Simulation summary

1. hexagonal BN, C(B)–Si(B) complex, at the measured lattice, charge +1, spin 1/2, about C1 symmetry, nucleus: N with 2 B at 1.41 to 1.44 Å and 1 Si at 1.68 Å, 1.68 Å from the atom with the most spin: DD-PBE0 on HSE06 geometries ¹⁴N isotropic hyperfine coupling constant 16.7 MHz, axial part b of the ¹⁴N hyperfine interaction (A∥ = a_iso + 2b) 3.65 MHz, quadrupolar coupling constant CQ for nitrogen-14 -1.36 MHz, integrated spin magnetization in the atom's Voronoi volume 0.066 electrons
2. AlN, S(N)–V(Al) complex, charge 0, spin 1, about Cs symmetry, nucleus: N with 4 Al at 1.89 to 1.90 Å, 2.9 Å from the atom with the most spin, mean of 2 alike, the lower in isotropic coupling's size of 2 such: r²SCAN on HSE06 geometries (remark: in a test radical the isotropic part was over 25% off the all-electron value) ¹⁴N isotropic hyperfine coupling constant 2.07 MHz, axial part b of the ¹⁴N hyperfine interaction (A∥ = a_iso + 2b) 1.01 MHz
3. β-Si3N4, Tc(Si), charge +1, spin 1, about Cs symmetry, nucleus: N with 2 Si at 1.73 to 1.75 Å and 1 Tc at 1.88 Å, 1.88 Å from the atom with the most spin, mean of 2 alike: PBEsol on HSE06 geometries ¹⁴N isotropic hyperfine coupling constant -0.74 MHz, axial part b of the ¹⁴N hyperfine interaction (A∥ = a_iso + 2b) 2.96 MHz, quadrupolar coupling constant CQ for nitrogen-14 -1.52 MHz, integrated spin magnetization in the atom's Voronoi volume 0.154 electrons
4. GaN, S(N)–V(Ga) complex, charge -1, spin 1/2, about C1 symmetry, nucleus: N with 4 Ga at 1.95 to 1.96 Å, 2.97 Å from the atom with the most spin: r²SCAN on HSE06 geometries (remark: in a test radical the isotropic part was over 25% off the all-electron value) ¹⁴N isotropic hyperfine coupling constant 6.00 MHz, axial part b of the ¹⁴N hyperfine interaction (A∥ = a_iso + 2b) 2.30 MHz